With r²SCAN ΔSCF on r²SCAN+rVV10 geometries, we obtain for a surface Co atom (bonded to 9 Co, and to Si of the adsorbate; level with the adsorbate-free surface's top heavy atom; one of 2 alike) beside the adsorbed product of the step SiMe3* → SiMe2* + Me* (earlier: SiMe3(NMe2) dissociates at its bond to NMe2) on pristine cobalt (0001) substrate (surface coverage 1.19 nm⁻²) (remark: its lab check passed, but had no case like this; the product may have lower forms; about the mean of a spin-split line) a Co 2p3/2 binding energy shift relative to the substrate peak of -0.05 eV, a Co 2p3/2 initial-state shift vs. the substrate line of -0.15 eV and a final-state contribution to the Co 2p3/2 core-level shift relative to the substrate peak of 0.10 eV.

Calculations on a surface Co atom (bonded to 7 Si, and to S of the adsorbate; 0.6 Å below the adsorbate-free surface's top heavy atom) beside intact adsorbed SO2 on bare CoSi2(111), ending in a Si-Co-Si trilayer (coverage 0.91 per nm²) with PBEsol ΔSCF on r²SCAN+rVV10 geometries (remark: its lab check passed, but had no case like this) yield a Co 2p3/2 binding energy shift relative to the substrate peak of 0.15 eV.